Crystal & System & Method & Remark & Result \\
\hline
aqueous oxidation of the Si-H bond of Si(OSiH3)(SiH3)2-H (a cluster model of silicon's native oxide) by peracetic acid & stepwise oxidative pathway, 1 M etchant, 3 added explicit waters & ωB97M-V/SMD//B3LYP-D4 & this method missed its lab check & contribution of the gas-phase electronic energy to Δ‡G at T = 25 °C 93.8 kJ mol⁻¹; ΔΔG‡_solv (continuum model, 25 °C) -47.9 kJ mol⁻¹; vibrational zero-point term in the activation Gibbs energy at T = 25 °C 1.7 kJ mol⁻¹; thermal enthalpy term ΔH‡_therm of the Gibbs energy of activation at 25 °C -2.0 kJ mol⁻¹; entropic barrier −TΔS‡ at 25 °C 60.4 kJ mol⁻¹ \\
F in place of O in a stack of (001) monoclinic HfO$_2$ between (001) Ti$_3$AlC electrodes & site in the monoclinic-phase HfO$_2$ film with 3 Hf bonds, 8.6 Å from the electrode's outermost plane at interface 1, 7.5×10¹³ cm⁻² & HSE06 hybrid DFT & one site in one model; run without spin; not checked against measurements & E$_f$(E$_F$,electrode) relative to molecular F$_2$ and molecular O$_2$ 1.13 eV \\
amorphous InGaZnO4 of low density (5.53 g/cm³) & O atom (bonded to 3 In and 1 Ga; 3.03 Å from the defect) at interstitial H (charge -1; as a hydroxyl; nearest metals Zn at 2.3 Å, In at 2.5 Å, In at 2.6 Å, In at 3.0 Å and Ga at 3.5 Å) & r2SCAN meta-GGA & not checked against measurements; a learned potential made the glass; metals trap two of the electrons, and in HSE06 such forms are almost never as stable as charge +1; includes a lasting rearrangement of the glass; without the cell's charged background, about 0.2 eV higher per unit of positive charge; with the core hole its sign may differ & initial-state contribution to the O 1s binding energy shift from the average over O atoms in the defect-free film 0.04 eV; initial-state O 1s core-level shift (CLS) from the same atom's binding energy in the pristine structure -0.19 eV \\
Rh–Ta pair (neutral atoms, isolated) & lowest state found, impact parameter b = 0, vs. E$_{cm}$ & scalar-relativistic PBE0 & not checked against measurements & r$_{min}$(E = 300 eV) 0.940 Å; r$_{min}$(E = 1000 eV) 0.716 Å; r$_{min}$(E = 3000 eV) 0.529 Å \\
non-crystalline In–Ga–Zn oxide with [In]:[Ga]:[Zn] = 2:2:1 & Ga atom (bonded to 4 O at 1.79 to 1.94 Å), quenched structure 1, no defects & HSE06 on r²SCAN geometries & such values missed their lab check; a learned potential made the glass & C_Q(⁷¹Ga) 22.2 MHz \\
amorphous In$_2$O$_3$ & O atom (bonded to 4 In; 3.64 Å from the defect) at an O vacancy (charge +2; the missing O was bonded to 3 In; nearest metals In at 2.4 Å, In at 2.6 Å, In at 2.8 Å, In at 3.8 Å and In at 3.9 Å) & HSE06 on r²SCAN geometries & such values missed their lab check; a learned potential made the glass & C_Q (e²qQ/h) of ¹⁷O -3.02 MHz \\
gaseous FeCp2 & name: bis(cyclopentadienyl)iron & binary-encounter-Bethe (BEB) theory on Hartree-Fock orbitals with an ωB97M-V threshold & not checked against measurements; its ionization threshold is unsure; Hartree-Fock's electronic state may differ from DFT's; may be too high, from the shift of the highest orbital & total EI cross section (50 eV) 28.3 Å²; total EI cross section (70 eV) 29.2 Å²; total EI cross section (100 eV) 28.1 Å²; total EI cross section (200 eV) 22.2 Å²; total EI cross section (500 eV) 13.1 Å²; total EI cross section (1000 eV) 8.00 Å² \\
vacancy-compensated P21/c ZrO$_2$ with 12.5 cation% La and 3.12% of the O sites empty (dopants filling adjacent cation layers in sequence, layer normal along c of the polar phase) & Zr$_{28}$La$_4$O$_{62}$ supercell, zero stress & r²SCAN+rVV10 & - & mean static relative permittivity at constant strain 22.0; ε$_{min}$^S (static, smallest principal value) 18.7; intermediate principal static dielectric constant at constant strain 23.0; highest principal static relative permittivity at constant strain 24.3 \\
non-crystalline In–Ga–Zn oxide with [In]:[Ga]:[Zn] = 10:1:1 & O atom (bonded to 3 In and 1 Ga; 3.80 Å from the defect) at an O vacancy holding two H (charge 0; as two H on metals; the missing O was bonded to 4 In; nearest metals In at 2.1 Å, In at 2.2 Å, In at 2.3 Å, In at 2.3 Å and In at 3.4 Å) & HSE06 on r²SCAN geometries & such values missed their lab check; a learned potential made the glass & C_Q (e²qQ/h) of ¹⁷O -1.51 MHz \\
reaction TiCpCl* → TiCl* + (Cp)* on Al-terminated Al3Ti(110) & - & optB88-vdW//rev-vdW-DF2 & the same calculation in rev-vdW-DF2 missed its lab check; only an estimate, as no saddle converged & barrier height from the adsorbed reactant to the transition state 1.58 eV \\
intermediate in the aqueous cleavage of the Si-O bond of Si(OH)3-OSi(OH)3 (a cluster model of SiO2) by water & no further explicit waters, etchant at 1 mol/L, associative path; at this point: adduct & ωB97M-V/SMD//B3LYP-D4 & - & Si-O Wiberg bond order (bond to the leaving group) 0.56; IAO charge on the central Si atom 1.90 e; IAO charge on the leaving O -1.04 e \\
free-standing (101) slab of polar orthorhombic (Pca21) HfO$_2$ with 8 cation layers & in-plane lattice biaxially strained by +3%, c is the polar axis, negative face decorated with H⁺ and positive face with OH⁻, each at 1 per 39 Å² & one-shot HSE06 on r²SCAN+rVV10 orbitals and geometries & not checked against measurements; sensitive to the arrangement of H; the k-mesh can miss a band edge & ionization potential of the positively poled surface 7.81 eV; ionisation potential at the negatively polarised face 6.05 eV; E$_{vac}$ − E$_{CBM}$ at the positive polar face 3.17 eV; electron affinity E$_{vac}$ − E$_C$ on the side with negative bound polarization charge 1.42 eV; calculated band gap (counting any surface states) 4.63 eV \\